Calculations on V_O with added H near the a-SiO<sub>2</sub>/a-InGaZnO<sub>4</sub> interface (0.7 Å into the a-InGaZnO<sub>4</sub> from interface 2) with HISS (remark: one site in one model; a lower structure may be missing; the passivant doesn't stay bonded at the defect; includes a wider rearrangement of the stack; its depth differs with its charge; not checked against measurements) yield a ΔE of the passivation reaction with H<sub>2</sub> molecules as reference, E<sub>F</sub> = midgap of a-InGaZnO<sub>4</sub> (ΔE < 0 exothermic) of -1.94 eV. Calculations on a dangling bond on twofold Si-coordinated N with H added near the Si<sub>3</sub>N<sub>4</sub>/Si(001) interface (4.2 Å into the a-Si<sub>3</sub>N<sub>4</sub> from interface 2) with DFT (r2SCAN) (remark: one site in one model; a lower structure may be missing; not checked against measurements) yield a passivation reaction energy referenced to molecular H<sub>2</sub> (E<sub>F</sub> at Si mid-gap, negative = exothermic) of -1.46 eV. Calculations on an O vacancy with added H near the interface of orthorhombic Hf0.5Zr0.5O2(100) on amorphous SiO2 (0.7 Å into the orthorhombic Hf0.5Zr0.5O2 from interface 1) with DFT (r2SCAN) (remark: one site in one model; the passivant doesn't stay bonded at the defect; includes a wider rearrangement of the stack; its depth differs with its charge; not checked against measurements) yield a passivation reaction energy (negative if exothermic) exchanging atoms with H2 molecules (Fermi level at mid-gap of orthorhombic Hf0.5Zr0.5O2) of -0.87 eV. Calculations on V_Ga–3H near the a-HfO<sub>2</sub>/a-InGa<sub>3</sub>Zn<sub>2</sub>O<sub>8</sub> interface (3.0 Å into the a-InGa<sub>3</sub>Zn<sub>2</sub>O<sub>8</sub> from interface 1) with hybrid DFT (HSE06) (remark: one site in one model; includes a wider rearrangement of the stack; not checked against measurements) yield a ΔE of the passivation reaction with H<sub>2</sub> molecules as reference, E<sub>F</sub> = midgap of a-InGa<sub>3</sub>Zn<sub>2</sub>O<sub>8</sub> (ΔE < 0 exothermic) of -5.79 eV. Calculations on a Si vacancy with added 3 H near the interface of SiO2 on Si(001) (model 3) (d<sub>int</sub> = 3.4 Å (in Si, from interface #1)) with DFT (r2SCAN) (remark: one site in one model; a nearby site is lower; a lower state of another sort isn't counted; includes a wider rearrangement of the stack; not checked against measurements) yield a passivation reaction energy referenced to molecular H<sub>2</sub> (E<sub>F</sub> at Si mid-gap, negative = exothermic) of -1.94 eV. Calculations on O vacancy with 2 added H atoms near the amorphous HfO<sub>2</sub>/amorphous InGaZn<sub>4</sub>O<sub>7</sub> interface (2.7 Å into the a-InGaZn<sub>4</sub>O<sub>7</sub> from interface 1) with DFT (r2SCAN) (remark: one site in one model; includes a wider rearrangement of the stack; a lower structure may be missing; the passivant doesn't stay bonded at the defect; not checked against measurements) yield a ΔE of the passivation reaction with H<sub>2</sub> molecules as reference, E<sub>F</sub> = midgap of a-InGaZn<sub>4</sub>O<sub>7</sub> (ΔE < 0 exothermic) of -3.01 eV. Calculations on Al on Si's site with added H near the interface of nitrided SiO2 on the polar faces of 4H-SiC (3.1 Å into the 4H-SiC from interface 1, the Si face, (0001), of 4H-SiC against nitrided SiO2) with HISS (remark: one site in one model; not checked against measurements) yield a passivation reaction energy referenced to H<sub>2</sub> molecules, with the Fermi level at midgap of 4H-SiC (negative = exothermic) of 0.28 eV. Calculations on an O vacancy with added 2 H near the interface of amorphous HfO2 on amorphous In3GaZn2O8 (2.9 Å into the amorphous In3GaZn2O8 from interface 1) with hybrid DFT (HSE06) (remark: one site in one model; includes a wider rearrangement of the stack; a lower structure may be missing; the passivant doesn't stay bonded at the defect; not checked against measurements) yield a ΔE of the passivation reaction with H<sub>2</sub> molecules as reference, E<sub>F</sub> = midgap of a-In<sub>3</sub>GaZn<sub>2</sub>O<sub>8</sub> (ΔE < 0 exothermic) of -2.32 eV. With HISS, we obtain for an O dangling bond (back-bonded to two Hf atoms) with added H near the amorphous HfO<sub>2</sub>/monolayer WSe<sub>2</sub> interface (1.4 Å into the a-HfO<sub>2</sub> from interface 2) (remark: one site in one model; a lower structure may be missing; not checked against measurements) a passivation reaction energy (negative if exothermic) exchanging atoms with H2 molecules (Fermi level at mid-gap of monolayer WSe2) of -0.66 eV. With hybrid DFT (HSE06), we obtain for an O vacancy with added H near the interface of amorphous HfO2 on amorphous In2O3 (1.3 Å into the amorphous In2O3 from interface 1) (remark: one site in one model; a nearby site is lower; a lower state of another sort isn't counted; a lower structure may be missing; the passivant doesn't stay bonded at the defect; its depth differs with its charge; not checked against measurements) a ΔE of the passivation reaction with H<sub>2</sub> molecules as reference, E<sub>F</sub> = midgap of a-In<sub>2</sub>O<sub>3</sub> (ΔE < 0 exothermic) of -2.06 eV. Calculations on V_O with added H near the a-Al<sub>2</sub>O<sub>3</sub>/a-InGa<sub>3</sub>Zn<sub>2</sub>O<sub>8</sub> interface (4.9 Å into the a-InGa<sub>3</sub>Zn<sub>2</sub>O<sub>8</sub> from interface 1) with HISS (remark: one site in one model; a lower structure may be missing; the passivant doesn't stay bonded at the defect; includes a wider rearrangement of the stack; its depth differs with its charge; not checked against measurements) yield a ΔE of the passivation reaction with H<sub>2</sub> molecules as reference, E<sub>F</sub> = midgap of a-InGa<sub>3</sub>Zn<sub>2</sub>O<sub>8</sub> (ΔE < 0 exothermic) of -1.98 eV. Calculations on an O vacancy with added 2 H near the interface of amorphous HfO2 on amorphous InGaZnO4 (6.3 Å into the amorphous InGaZnO4 from interface 1) with DFT (r2SCAN) (remark: one site in one model; a nearby site is lower; a lower state of another sort isn't counted; a lower structure may be missing; the passivant doesn't stay bonded at the defect; includes a wider rearrangement of the stack; not checked against measurements) yield a ΔE of the passivation reaction with H<sub>2</sub> molecules as reference, E<sub>F</sub> = midgap of a-InGaZnO<sub>4</sub> (ΔE < 0 exothermic) of -2.84 eV. With HISS, we obtain for an N dangling bond (backed by three Ga) with added H near the interface of Al2O3 on GaN(0001) (depth 1.3 Å in the GaN, N-polar (000-1) face against Al<sub>2</sub>O<sub>3</sub>, interface 2) (remark: one site in one model; a lower structure may be missing; not checked against measurements) a defect passivation energy with a reservoir of H<sub>2</sub> molecules and a mid-gap Fermi level in GaN (negative for an exothermic reaction) of -2.34 eV. With HISS, we obtain for a Ga dangling bond (backed by two As and one O) with added H near the interface of Al2O3 on cation-terminated In0.5Ga0.5As(001) (0.4 Å from interface 1 into the In<sub>0.5</sub>Ga<sub>0.5</sub>As, whose upper (001) face is cation-terminated and abuts Al<sub>2</sub>O<sub>3</sub>) (remark: one site in one model; a lower structure may be missing; not checked against measurements) a defect passivation energy with a reservoir of H<sub>2</sub> molecules and a mid-gap Fermi level in In<sub>0.5</sub>Ga<sub>0.5</sub>As (negative for an exothermic reaction) of -0.32 eV. Calculations on V_O with added H near the a-Al<sub>2</sub>O<sub>3</sub>/a-InGaZnO<sub>4</sub> interface (2.0 Å into the a-Al<sub>2</sub>O<sub>3</sub> from interface 2) with HISS (remark: one site in one model; a lower structure may be missing; the passivant doesn't stay bonded at the defect; a nearby site is lower; a lower state of another sort isn't counted; includes a wider rearrangement of the stack; not checked against measurements) yield a ΔE of the passivation reaction with H<sub>2</sub> molecules as reference, E<sub>F</sub> = midgap of a-InGaZnO<sub>4</sub> (ΔE < 0 exothermic) of -1.86 eV. Calculations on an N dangling bond (backed by three Ga) with added H near the interface of SiO2 on the polar faces of GaN (depth 1.0 Å in the GaN, N-polar (000-1) face against SiO<sub>2</sub>, interface 2) with HISS (remark: one site in one model; a lower structure may be missing; not checked against measurements) yield a defect passivation energy with a reservoir of H<sub>2</sub> molecules and a mid-gap Fermi level in GaN (negative for an exothermic reaction) of -2.69 eV. Calculations on a Ge dangling bond (backed by two O and one Ge) with added H near the interface of GeO2 on Ge(001) (model 2) (1.2 Å into the a-GeO<sub>2</sub> from interface 1) with HISS (remark: one site in one model; a lower structure may be missing; not checked against measurements) yield a passivation reaction energy referenced to molecular H<sub>2</sub> (E<sub>F</sub> at Ge mid-gap, negative = exothermic) of -0.82 eV.